DFT results

transition state for acid hydrolysis of the Ti-O bond of Ti(OH)₃-OTi(OH)₃ (a TiO₂ cluster model) by H₃O⁺ in water, no further explicit waters, etchant at 1 mol/L, hydrolysis; at this point: Ti-O breaks and H transfer by ωB97M-V/SMD//B3LYP-D4 => Ti-O Wiberg bond order (bond to the leaving group) 0.05, intrinsic atomic orbital charge on the central Ti 1.55 e, intrinsic atomic orbital charge on the leaving O -0.72 e
TS3 (Ti(OH)₂F-OTi(OH)₃ + H₃PO₄, Ti–O cleavage path, TiO₂ cluster model, aq.), 3 further explicit waters, etchant at 1 mol/L, a path on which the metal first binds the new group; at this point: Ti-O breaks by ωB97M-V/SMD//B3LYP-D4 (remark: the vibrations don't confirm a saddle) => Ti-O Wiberg bond order (bond to the leaving group) 0.04, intrinsic atomic orbital charge on the central Ti 1.56 e, intrinsic atomic orbital charge on the leaving O -0.73 e
the second intermediate in the aqueous cleavage of the Ti-O bond of Ti(OSiH3)2(OH)-OSiH3 (a cluster model of a silicate of Ti) by HF, 3 further explicit waters, etchant at 1 mol/L, a path on which the metal first binds the new group; at this point: with the bond whole and a new group other than water on the metal by ωB97M-V/SMD//B3LYP-D4 => Ti-O Wiberg bond order (bond to the leaving group) 0.25, intrinsic atomic orbital charge on the central Ti 1.49 e, intrinsic atomic orbital charge on the leaving O -0.86 e, Ti-F Wiberg bond order (new bond) 0.61